Calculated properties

crystal & space group & theory & formation energy from the elements [eV per atom] \\
\hline
potassium iridium selenide (KIrSe$_{2}$) & #166 & GAM & -0.39 \\
SrCaSn & F-43m & GGA-PBEsol & -0.62 \\
sodium rhodium selenide (NaRhSe$_{2}$) & #166 & PET-OMAD-S (machine-learned potential) & -0.68 \\
Ti4InSnC2 & P-6m2 & PET-MAD-S 1.6 (machine-learned potential) & -0.83 \\